DFT results

Within LDA, tetragonal (P42/nmc) Hf0.5Zr0.5O2 with Lu on 6.25% of the cation sites and compensating vacancies on 1.56% of the O sites (clamped to the polar phase's (001) plane at 0% biaxial strain, in its own lowest orientation, one quasi-random Hf15Zr15Lu2O63 cell) (remark: not checked against measurements; the tetragonal cell is distorted, and is tetragonal only on average) is found to have a middle edge of the pseudocubic cell of 5.019 Å.